Simulation summary

Calculations on a freestanding (001)-oriented antipolar Pbca HfO2 thin film with a thickness of 6 cation layers (reference cell for hkl: 10.0 × 5.2 × 5.0 Å, O → NH substitutions per face: 2 per 52 Å²) with r²SCAN+rVV10 (remark: not checked against measurements) yield a mean bond distance from surface N to its 4 nearest-neighbor cations of 2.11 angstrom, an average Bader charge of surface N_4c of -1.67 e, an avg. M–NH2 bond length (surface NH2, bound to 2 cations) of 2.27 angstrom, a mean Bader charge qB of surface NH2 species shared by 2 metal centres of -0.61 e, a mean bond distance from surface O to its 2 nearest-neighbor cations of 1.99 angstrom and an average Bader charge of surface O_2c of -1.27 e.

Calculations on the aqueous-phase oxidation of GaCl2(H2O)-SbH2 (a model cluster for GaSb) with Br2 at the Ga-Sb bond (microsolvated by 3 additional H2O, c(etchant) = 1 mol/L, oxidation in multiple steps) with ωB97M-V/C-PCM//B3LYP-D4 (remark: this method missed its lab check; no saddle was found, so a constrained structure stands in for it; includes the metal's uptake of water; the metal may hold too few waters) yield a relative free energy of TS2 at 25 °C (Sb-Br bond formation, separated reactants taken as zero) of -122.2 kJ/mol.